DFT results

We ran r2SCAN+rVV10 on pseudomorphic Mo/Rh(110) and found that its coherency strain relative to fcc (110) with the same volume per atom (tensile positive) is -4.3 %.

When pseudomorphic Rh/TiN(100) with a clean substrate surface is calculated with r2SCAN+rVV10, the lattice mismatch strain with respect to the film's own fcc (100) (positive for a film in tension) is 11.5 % and the misfit strain εm, bcc (100) reference at equal volume per atom (tensile positive) is -0.7 %.